We ran WC on BaCaAg₄S₄ (C2/m) and found that its hole effective mass (harmonic mean over directions) is 0.368 m0.
When Mg₂Zn₃CdSe₂Te₄ (C2) is calculated with MVS, the hole effective mass (harmonic mean over directions) is 0.423 m0.
When Na2MnSnTe4 (P-4) is calculated with r²SCAN (remark: doubtful: it relaxed to a cell whose proportions differ from the given one's by over 8%), the hole effective mass (harmonic mean over directions) is 1.380 m0, the polycrystalline shear modulus in the Voigt-Reuss-Hill approximation is 5.09 GPa, the VRH Young's modulus is 14.04 GPa, the highest Γ-point phonon frequency of the simulation cell is 204.2 cm^-1, the maximum local spin moment is 4.467 μ_B and the VRH Poisson's ratio is 0.379.
We ran r²SCAN on LuIn₂GaO₆ (P6̄m2) (remark: doubtful) and found that its hole effective mass (harmonic mean over directions) is 0.754 m0.
We ran WC on NaAg₂InCl₆ (R3) (remark: doubtful) and found that its hole effective mass (harmonic mean over directions) is 2.153 m0.
We ran MS1 on Cd₃ZnSe₄ (P4̄m2) and found that its hole effective mass (harmonic mean over directions) is 0.229 m0.
We ran optB88-vdW on SrZnO2 (Cmcm) and found that its hole effective mass (harmonic mean over directions) is 1.054 m0.
We ran r²SCAN on Na₂Pb₂S₃ (C2/m) (remark: doubtful) and found that its hole effective mass (harmonic mean over directions) is 0.467 m0.
When K2Na2SiCN4 (Cm) is calculated with GGA-PBEsol (remark: doubtful), the hole effective mass (harmonic mean over directions) is 3.382 m0.
When Sr2LaTaO6 (R-3) is calculated with r²SCAN (remark: doubtful), the hole effective mass (harmonic mean over directions) is 3.138 m0.
When Li₂CaSi (F4̄3m) is calculated with GGA-PBEsol (remark: doubtful: the gap is so narrow that the bands may be inverted), the hole effective mass (harmonic mean over directions) is 0.613 m0.
We ran GGA-PBEsol on In₄SiO₈ (C2/m) (remark: doubtful: two programs disagree under PBEsol) and found that its hole effective mass (harmonic mean over directions) is 7.935 m0.
When MgZn6Se7 (R3m) is calculated with r²SCAN, the hole effective mass (harmonic mean over directions) is 0.360 m0.
We ran GGA-PBEsol on La₂SnSe₄ (C2/m) and found that its hole effective mass (harmonic mean over directions) is 0.830 m0, its polycrystalline shear modulus in the Voigt-Reuss-Hill approximation is 16.05 GPa, its VRH Young's modulus is 42.20 GPa, its VRH Poisson's ratio is 0.314 and its longitudinal acoustic velocity (polycrystalline average) is 3.325 km/s.
When CuAuZnGeS₄ (I4̄) is calculated with HSE, the hole effective mass (harmonic mean over directions) is 0.421 m0.
When Sb₂OSe₂ (Cmc2₁) is calculated with vdW-DF2, the hole effective mass (harmonic mean over directions) is 0.702 m0.